First-principles data

Pb2TiSnO6 (P4/mmm, #123) | hybrid DFT (HSE06) | calculated smallest direct gap 3.016 eV
Hf2ZrSiSe8 (Amm2) | B3LYP | calculated smallest direct gap 0.974 eV